DFT results

amorphous In-Ga-Zn oxide (In:Ga:Zn = 2:1:2), O atom (bonded to 1 In and 2 Zn; 2.69 Å from the defect) at interstitial H (charge -1; as a hydroxyl; nearest metals Zn at 2.6 Å, In at 2.7 Å, In at 2.7 Å, Zn at 2.9 Å and In at 2.9 Å) by r2SCAN (remark: such values missed their lab check; a learned potential made the glass; it may ionize in a larger cell; metals trap two of the electrons, and in HSE06 such forms are almost never as stable as charge +1) => ¹⁷O quadrupole coupling constant (C_Q) 3.58 MHz, asymmetry parameter η of the electric field gradient tensor 0.71
WF6 adsorbed on amorphous Al2O3 with 7.2 OH per nm², coverage 0.90 per nm², intact by r2SCAN+rVV10 (remark: not checked against measurements; one small patch, and a learned potential made the glass; the surface is metastable, as it has a lower form; a bond of the surface opens) => adsorption energy E_ads (negative = exothermic) -1.43 eV
a-SiO₂ with an OH site density of 4.1 sites/nm², reaction O-H* + Ru(PhEt)(Et-chd) → O-Ru(PhEt)(Et-chd·H)* (Ru(PhEt)(Et-chd) = (1-ethyl-1,4-cyclohexadiene)(ethylbenzene)ruthenium) at a full inhibitor layer of (dimethylamino)trimethylsilane (bound by SiMe3(NMe2) + H* → SiC3H9* + C2H7N; 2.8 per nm²), A = 1.45 nm², P = 10 Pa by transition-state theory on HSE06-D3(BJ)//r2SCAN+rVV10 (remark: not checked against measurements; a higher saddle may lie on the way; a spectator ligand has slipped on or left its metal; an unconfirmed saddle; crowded by its periodic images; one patch of a glass that a learned potential made; the product can fall back, so it assumes a further step that takes 1 s; the slab has a lower form; with estimated vibrations) => log10 of the net rate per site in s⁻¹ at 150 °C, ignoring competing reactions -44.9, log10 of the net rate per site in s⁻¹ at 250 °C, ignoring competing reactions -39.5, log10 of the net rate per site in s⁻¹ at 350 °C, ignoring competing reactions -35.8
dimerized Ge(100)-(2×1) slab with one Ge–OH and one Ge–H bond per dimer (all Ge–OH on the same side of the row), gain peak (mostly the N-C stretch of CH3 bonded to N; the lower in wavenumber of 2 such) in the infrared difference spectrum (after less before, reacting groups only, field normal to the surface, 20 cm-1 line width) of the step O-H* + Hf(NEtMe)4 → O-Hf(NEtMe)3* + HNEtMe, 1.3 nm² supercell by r2SCAN+rVV10 (remark: not checked against measurements; this method's intensities are noisy on Si and Ge, and weak ones by twofold or more; the product may have lower forms) => IR band strength gained per cell, quoted for a single line with the same peak height 21 km/mol
reaction TiCpCl2* → TiCl2* + (Cp)* on Si-terminated C49-TiSi2(021) (axes a < c < b) by RPBE//rev-vdW-DF2 (remark: this method puts whole depositions too far uphill; the surface itself rearranges) => reaction energy E_rxn, non-interacting separate adsorbates 1.03 eV
process CoF₂(g) + e⁻ → CoF(g) + F⁺(g) + 2e⁻ by r2SCAN-D4//ωB97X-D3(BJ) (remark: not checked against measurements; a ground state's spin is unsure) => thermochemical onset at 0 K 22.84 eV
reaction Mo(PhEt)2* → Mo(cyclo[C(CHCH3)CHCHCHCHCH])(PhEt)* + H* on Mo(110) precovered with 9.1 NH per nm², 1.75 nm² cell, PhEt: ethylbenzene by harmonic transition-state theory on rev-vdW-DF2 (remark: this method missed its lab check on clean surfaces' barriers; the layer rearranges into a higher form than its reference, and a lower one may exist; any barrier to entering the layer is left out; may be too fast, as any rise to the separated fragments isn't counted) => log₁₀ of the reaction probability per gas-surface collision at 300 °C, without blocking by the layer -1.0
Si(100) slab with HF uptake of 0.8 molecules per square nanometre, built from the bare p(2×2) surface with buckled dimers, surface unit cell of 1.18 nm² by r2SCAN+rVV10 => broken backbonds per supercell 0.0
gas-phase reaction Rh(C2H4)2Cp → Rh(C2H4)Cp + C2H4 by a collision-limit estimate on ωB97M-V//PBE0-D3(BJ) with Lindemann falloff (remark: not checked against measurements) => decadic logarithm of the maximum rate coefficient in s⁻¹ at 300 °C in 100 Pa of N₂ 3.8
oxidation of the Si–Si bond in the silicon cluster model Si(OH)₃–SiH₃ by aqueous peracetic acid, multistep oxidation in 1 M etchant with 3 extra explicit solvent waters by PBE0-D3(BJ)/SMD//B3LYP-D4 (remark: this method missed its lab check) => reactant-complex free energy at 25 °C, referenced to the free reactants 11.4 kJ/mol, G_rel of the 1st TS (forming Si–O bond, 25 °C, zero at separated reactants) 82.4 kJ/mol, ΔG of the adduct intermediate with respect to the separate reactants at 25 °C 56.9 kJ/mol, ΔG(isolated reactants → TS2) at 25 °C (Si-O forms while Si-Si and O-O break in TS2) 63.0 kJ/mol, relative Gibbs energy of the post-reaction complex (25 °C, separated reactants as zero) -519.8 kJ/mol
Cl substitutional at the Se site of freestanding single-layer 1T-PtSe₂ by rev-vdW-DF2 (remark: not checked against measurements) => E^f[D^0] with Cl₂ gas and solid Se as reservoirs 0.32 eV
wurtzite ZnO with Li on 4.17% of the cation sites and B on 4.17% of the cation sites, stress-free, one quasi-random Zn44Li2B2O48 cell by r2SCAN+rVV10 (remark: not checked against measurements) => piezoelectrically stiffened longitudinal sound velocity along the c axis 6.53 km s⁻¹
gaseous HfEt(NMe2)3, name: tris(dimethylamido)(ethyl)hafnium by ωB97M-V without VV10//ωB97X-D3(BJ) (remark: not checked against measurements) => mean electronic polarisability at zero frequency 25.8 Å³
polar orthorhombic (Pca21) HfO₂ with Er on 6.25% of the cation sites and compensating vacancies on 1.56% of the O sites, (111) film, +2% biaxial strain, Hf₃₀Er₂O₆₃ SQS cell, single domain, axis 1 = long axis, axis 3 ∥ P (fluorite reference) by r2SCAN+rVV10 => clamped-ion contribution to the piezoelectric constant e33 0.56 C m⁻², ion-relaxation contribution to e33 -1.90 C m⁻², clamped-ion component C33 of the elastic tensor 427 GPa
hexagonal GaN (P63mc) with S substituting for 2.78% of the N atoms (1.2×10²¹ cm⁻³), periodic charge-neutral doping, pristine r2SCAN lattice constants, SOC not included by TASK on r2SCAN geometries (remark: the same calculation in HSE06 missed its lab check) => m*_opt ∥ c (undoped host, rigid bands, same n) 0.409 m_e, optical mass tensor component normal to c for undoped host bands rigidly filled to the same electron density 0.465 m_e
gas-phase protolysis Ni(tmeda)Cl2 + HCOOH → Ni(tmeda)(HCOO)Cl + HCl, tmeda: tetramethylethylenediamine by ωB97M-V//ωB97X-D3(BJ) => transmission coefficient κ (Eckart tunneling, highest TS, 100 °C) 1, transmission coefficient κ (Eckart tunneling, highest TS, 200 °C) 1, transmission coefficient κ (Eckart tunneling, highest TS, 300 °C) 1, transmission coefficient κ (Eckart tunneling, highest TS, 400 °C) 1
loss of Br⁻ from SbBr₃ on gas-phase electron attachment to leave neutral SbBr₂ by r2SCAN-D4//ωB97X-D3(BJ) (remark: not checked against measurements) => thermochemical onset at 0 K -0.53 eV
CH₂CH₂CH₂CH₂CH ring adsorbed on Hf/N-terminated HfN(100) by RPBE//rev-vdW-DF2 (remark: the same calculation in rev-vdW-DF2 missed its lab check; the program warned about an electronic state) => formation energy ΔEf with respect to gaseous CH₄ and H₂ 4.58 eV
the transition state of the gas-phase reaction MoOCl4 + SiH(OSiH3)3 → MoH(O)Cl3 + SiCl(OSiH3)3, singlet path; second reactant: a molecular model of a hydride; surface modeled: silica by ωB97X-D3(BJ) => forming Si–Cl bond length 2.55 Å, Mayer bond index for the forming Si-Cl bond 0.42
amorphous Ga2O3, reaction Ga-O + H2O → Ga-OH + H-O of one molecule with one Ga-O bond, at one 1.82 Å bond picked as typical, with the attacked Ga bonded to 4 O, and the leaving O to 3 Ga at angles of 119° and 133° to the bond, in the product by r2SCAN+rVV10 (remark: a learned potential made the glass; other bonds change too; the attacked bond doesn't fully break) => Bader charge on the attacked Ga atom 1.98 e, QTAIM charge of the leaving O atom -1.31 e, Bader charge of the molecule-derived O -1.31 e, AIM charge on the hydrogen atom being transferred 0.65 e
SiBr₂ on Si-terminated Mo₃Si(110) by detailed balance with unit sticking on r2SCAN+rVV10//rev-vdW-DF2 (remark: the same calculation in rev-vdW-DF2 missed its lab check on binding energies; some starts fell apart, so it may be short-lived) => log10 k_des (s⁻¹) at 200 °C -11.6, log10 k_des (s⁻¹) at 300 °C -6.6, log10 k_des (s⁻¹) at 400 °C -3.2
glassy InGaZnO₄, In atom (neighbours O at 2.01, 2.07, 2.09 and 2.17 Å; nearest metal Ga at 3.34 Å; 3.97 Å from the defect) at interstitial H (charge 0; as H on metal; nearest metals Zn at 1.8 Å, Zn at 2.7 Å, Ga at 3.0 Å, Ga at 3.3 Å and Ga at 3.3 Å) by LAK on r2SCAN geometries (remark: a learned potential made the glass; this form is never the stable one in HSE06) => s-projected atomic spin population (PAW sphere) -0.001 electrons, p-electron spin moment of the atom within its PAW sphere 0.000 electrons, local d spin magnetization in the PAW sphere 0.000 electrons
the gas-phase dissociative electron attachment e⁻ + AlMe2(NH2) → AlMe(NH2) + CH3⁻ by PBE0-D3(BJ)//ωB97X-D3(BJ) (remark: not checked against measurements) => thermochemical onset at 0 K 3.50 eV
unmodified HfO₂(-111) in the monoclinic phase, ordered monolayer of the carboxylic acid C12H22O2 (R-COOH → RCOO* + H*, R = undec-10-enyl, H* on a surface anion) by BEEF-vdW on rev-vdW-DF2 geometries (remark: this kind of calculation missed its lab check) => preferred areal density based on per-molecule energy (2.29 versus 4.58) 2.29 molecules/nm²